* ferroelectric Pca2_1 Hf$_{0.5}$Zr$_{0.5}$O$_2$(001) film sandwiched between Mo(110) electrodes under short-circuit conditions, 8 cation planes thick, ordered alloy, bcc Mo strained to fit the film, abrupt single-domain model, polarization counted from cubic fluorite, with 1/2 O removed and 1/2 N added for each outermost cation at its top interface, polarized away from the top interface: TASK on r²SCAN+rVV10 geometries (remark: the same calculation in HSE06 missed its lab check) conduction-band offset from the electrode Fermi level (P away from the interface) 1.82 eV, electron barrier height for polarization directed toward the interface 1.75 eV, E$_F$ − E$_V$ at the interface that the polarisation points away from 3.52 eV, depth of the valence-band maximum below the electrode Fermi level (P toward the interface) 3.59 eV
* InGaZnO$_4$ in the amorphous phase, Ga atom (with a share of the trapped electrons; neighbours O at 1.88, 1.89 and 1.92 Å; nearest metal In at 2.74 Å; 1.74 Å from the defect) at an O vacancy (charge 0; the missing O was bonded to 1 In, 1 Ga and 2 Zn; nearest metals In at 1.7 Å, Ga at 1.7 Å, Zn at 2.4 Å, Zn at 2.8 Å and In at 3.6 Å): LAK on r²SCAN geometries (remark: such values missed their lab check; a learned potential made the glass) quadrupole interaction constant C_Q of the ⁷¹Ga nucleus -21.9 MHz, electric field gradient asymmetry parameter 0.82
* Si(100)-(2×1):H with one H bonded to each Si of every dimer, band of the Si-H stretch of SiH bonded to three Si (2 modes per cell) at the reacting site before the step Si-H* + SiMe3Cl → Si-SiMe3* + HCl, 1.2 nm² surface cell: GGA-PBEsol avg. bond length (stretching bonds) 1.506 angstrom
* gas-phase dissociative electron attachment e⁻ + PH2Ph → PHPh + H⁻: ωB97M-V//ωB97X-D3(BJ) (remark: not checked against measurements) thermodynamic threshold energy at 0 K 2.50 eV
* one tungsten atom substituting for silicon in the uppermost plane of the silicon-terminated (112) face of tetragonal WSi$_2$: RPBE on rescaled rev-vdW-DF2 geometries (remark: the same calculation in rev-vdW-DF2 missed its lab check on pure metals) formation energy of substitutional W on the Si site (referenced to the elemental solids) 2.42 eV, segregation energy E$_{seg}$ with respect to the same type of site at a depth of 4.4 Å (negative if this site is favoured) 0.16 eV
* t-ZrO$_2$:Ca (P42/nmc) with 3.12% Ca on the cation sublattice and 1.56% charge-compensating V_O on the O sublattice, Zr$_{31}$CaO$_{63}$ SQS supercell, one configuration, matched to the polar phase's (001) plane at -3% biaxial strain, own lowest-energy orientation: GGA-PBEsol (remark: not checked against measurements) ε$_∞$ (mean) 5.51
* freestanding (100)-oriented monoclinic HfO$_2$ (P21/c) thin film with a thickness of 8 cation layers, pristine surface: one-shot HSE06 on r²SCAN+rVV10 orbitals and geometries (remark: not checked against measurements; the k-mesh can miss a band edge) depth of the bulk conduction band minimum below the mean vacuum level of the two faces 2.91 eV
* 4H-CSi, v$_\text{C}$–v$_\text{C}$, charge-state-specific ground-state geometry: HSE (remark: not checked against measurements) relaxation volume (charge state +1, electron reservoir at the VBM) -3.0 Å3, charge-state +1 relaxation volume, Fermi level pinned to the conduction band edge -2.6 Å3, change in formation energy per unit tensile biaxial strain in the (001) plane for charge state +1 with the Fermi level at the valence band maximum 268 meV/%, lowest slope of formation energy vs. tensile strain among defect orientations, uniaxial stress along [100], charge +1, Fermi level at the valence band maximum -21 meV/%, formation energy change per unit tensile strain under [100] uniaxial stress, highest value over orientations, q = +1, E$_F$ at the valence band maximum 170 meV/%
* Cl substituting for Al at the Σ5 (210)[001] symmetric tilt grain boundary in L12 Al3Sc, substituting for Al 0.9 Å from the boundary plane, one solute atom per 1.12 nm²: r²SCAN (remark: not checked against measurements) segregation energy relative to a substitutional site in bulk Al$_3$Sc (negative = favorable segregation) -1.41 eV
* O_Sn in free-standing monolayer SnO: dielectric-dependent range-separated hybrid r²SCAN (remark: the same atoms are lower as another defect; such values missed their lab check) E(+/0) - E$_{VBM}$ 1.05 eV, E$_{CBM}$ - E(+/0) 4.57 eV, vacuum-referenced (+1/0) charge transition level -6.00 eV, E(0/−) - E$_{VBM}$ 2.20 eV, E$_{CBM}$ - E(0/−) 3.42 eV, vacuum-referenced (0/-1) charge transition level -4.86 eV
* gas-phase SiClBrI fragmenting into SiClBr and atomic iodine: r²SCAN-D4//ωB97X-D3(BJ) (remark: not checked against measurements) bond dissociation energy (BDE) at 0 K 1.71 eV
* reaction Mo(OH)* + H* → Mo* + H$_2$O* on Mo(321): harmonic transition-state theory on RPBE//rev-vdW-DF2 (remark: the saddle is only one stage's, and another may be higher; DFT didn't follow the whole path) log10 of the site-normalized forward rate constant in s⁻¹ at unit coverages, 200 °C -5.5, log10 of the site-normalized forward rate constant in s⁻¹ at unit coverages, 300 °C -2.0, log10 of the site-normalized forward rate constant in s⁻¹ at unit coverages, 400 °C 0.4, log10 k$_b$ (s⁻¹ per site, unit coverages) at 300 °C 9.7
* OSG network (SiCOH) of composition Si$_{30}$C$_{10}$O$_{55}$H$_{30}$ with a third as many CH3 groups as silicon atoms, reaction Si-CH3 + NH3 → Si-NH2 + CH4 of one molecule with one Si-CH3 bond, after reaction at one Si–C bond (1.83 Å) chosen for its low-lying transition state, where the attacked Si had 3 O and 1 C neighbors and the leaving C had 3 H and 1 Si, at 110°, 111° and 112° to the bond: r²SCAN+rVV10 (remark: the glass is a bond-switching model) net charge on the attacked Si by Bader partitioning 3.23 e, QTAIM charge of the molecule's N atom -1.63 e
* Si(OEt)4 adsorbed on bare β-Ga2O3(010), coverage 0.73 per nm², intact: r²SCAN+rVV10 (remark: the surface is metastable, as it has a lower form; a bond of the surface opens) shortest O-Ga bond length between adsorbate and surface 1.88 angstrom, shortest Si-O bond length between adsorbate and surface 1.76 angstrom, largest adsorption-induced change in Si-O bond length 0.254 angstrom, largest adsorption-induced change in C-O bond length 0.037 angstrom
* bare (010) surface plane of NiSi (Pnma indexing, shortest cell edge along b), reaction MoCl5 → MoCl4* + Cl* at a full inhibitor layer of aniline (bound by aniline → C6H6N* + H*; 2.7 per nm²), less one molecule per cell,, cell footprint 1.13 nm², gas pressure set to 10 Pa: transition-state theory on r²SCAN+rVV10 (remark: not checked against measurements; an upper limit; the slab has a lower form; with estimated vibrations) log10 of the reaction probability at 400 °C 0.0
* first intermediate in the aqueous cleavage of the B-N bond of B(OH)2-NHB(NH2)2 (a cluster model of boron nitride) by F⁻, 3 further explicit waters, etchant at 1 mol/L, associative path; at this point: adduct: ωB97M-V/SMD//B3LYP-D4 Wiberg bond order between the central B and the leaving N 0.78, IAO charge on the central B atom 0.90 e, IAO partial charge of the leaving nitrogen atom -0.88 e, B-F WBO (newly formed bond) 0.65
* O-site vacancy in amorphous quaternary In–Ga–Zn–O, In:Ga:Zn = 3:1:1, 168-atom cell, configuration 7: r²SCAN (remark: a learned potential made the glass; not checked against measurements; corrected for the glass's own relaxation) long-range migration barrier from the lowest-energy site, charge state +2 0.83 eV
* V_O near the a-Al$_2$O$_3$/a-In$_3$GaZn$_2$O$_8$ interface, at a depth of 2.6 Å in amorphous In$_3$GaZn$_2$O$_8$ from interface 1: HSE (remark: one site in one model; the glass itself may hold the carrier; the defect moves or rebonds away from this site; a lower structure may be missing; this method missed its lab check) ε(+2/0) − E$_{VBM}$, a-In$_3$GaZn$_2$O$_8$ 2.11 eV
* polar orthorhombic (Pca21) HfO2 with Zr on 50% of the cation sites, with the dopants filling adjacent cation planes in turn, normal to the polar phase's a axis, stress-free, Hf16Zr16O64 cell, uniform polarization reversal with the polar and spacer layers swapping roles: r²SCAN+rVV10 (remark: another path to the same state is lower) transition-state cell volume normalised by the number of cation sites 35.78 Å3, calculated band gap (at the transition state) 5.14 eV
* bare β-Si$_3$N$_4$ (0001) surface, surface Si atom (bonded to 3 N, and to N of the adsorbate; 0.3 Å below the adsorbate-free surface's top heavy atom) beside reacted SiMe3(NMe2) (split into C4H11NSi (on N and Si), H (on N) and CH3 (on Si)), coverage 0.67 × 10¹⁴ cm⁻²: r²SCAN ΔSCF on r²SCAN+rVV10 geometries (remark: its lab check passed, but had no case like this; the surface is metastable, as it has a lower form; other products may be lower) Si 2p3/2 core-level binding energy (CLBE, from the surface's pre-adsorption vacuum level, aligned to one measured peak) 107.97 eV, silicon 2p3/2 core-electron binding energy shift (ΔCEBE) from the same level in the substrate 1.16 eV, ΔBE_initial(Si 2p3/2) vs. substrate peak 1.10 eV, final-state contribution to the Si 2p3/2 core-level shift relative to the substrate peak 0.06 eV
* the reactant complex of the gas-phase ligand exchange ScCl3 + Zn(C2H5)2 → Sc(C2H5)Cl2 + Zn(C2H5)Cl, singlet: PBE0-D3(BJ)//ωB97X-D3(BJ) (remark: not checked against measurements) relative enthalpy ΔH at 298 K (isolated reactants taken as zero) -120.7 kJ/mol
* oxygen interstitial defect in a-In-Zn-O, In/Zn = 1/5, at a site where it rests at charge 0 as a peroxide ion, with O bonded to In at 2.19 Å, Zn at 2.32 Å, and O bonded to Zn at 1.99 Å, Zn at 2.02 Å, In at 2.34 Å: r²SCAN (remark: a learned potential made the glass; not checked against measurements, and a related check on crystals missed; a single hole may be bound too weakly; one site in one model) E$_{CBM}$ - E(−/2−) 0.65 eV, E(−/2−) - E$_{VBM}$ 0.27 eV
* wurtzite GaN with Sc on 16.7% of the cation sites, with the dopants confined to every second basal plane, stress-free, Ga40Sc8N48 cell, single domain: r²SCAN (remark: not checked against measurements) elastic constant C$_{11}$ 318 GPa, elastic constant C$_{12}$ 132 GPa, elastic constant C$_{13}$ 110 GPa, elastic constant C$_{33}$ 320 GPa, elastic constant C$_{44}$ 82 GPa
* ZnO in the NaCl (B1) structure containing 50% magnesium on the metal sites, zero external stress, random alloy modelled by one Zn$_{24}$Mg$_{24}$O$_{48}$ SQS: r²SCAN (remark: not checked against measurements) a lattice parameter 4.237 angstrom